Computed values

Calculations on bis(ethylcyclopentadienyl)ruthenium adsorbed on a full inhibitor layer of butylsilane (bound by SiH3(nBu) → SiC4H11* + ½ H2; 5.6 per nm²), less one molecule per cell, on bare TiN(100) slab (cell footprint 1.78 nm²) with r²SCAN+rVV10 yield a shortest distance from the molecule's H to an inhibitor's H of 2.23 Å, a height of the precursor's Ru above the undisturbed layer's top heavy atom of 2.5 Å and a net Bader charge of the adsorbed molecule of 0.00 e.